Task: estimate the r2SCAN+rVV10 result for the reaction N-H* + Ru(EtCp)2 → N-Ru(EtCp)* + EtCpH (Ru(EtCp)2 = bis(ethylcyclopentadienyl)ruthenium) at a full inhibitor layer of methanesulfonic acid (bound by MeSO3H + NH2* → CH3SO3* + NH3; 3.4 per nm²) on amorphous Si$_{3}$N$_{4}$ with surface densities of 4.3 NH$_{2}$ and 4.3 NH per nm² (1.16 nm² periodic slab model) (remark: one patch of a glass that a learned potential made; the slab has a lower form).
Answer: Bader charge of the reacting N atom at the transition state -2.10 e, Bader charge of the reacting H atom at the transition state 0.32 e, Bader charge of the reacting Ru atom at the transition state 0.84 e and Bader charge of the reacting C atom at the transition state -0.25 e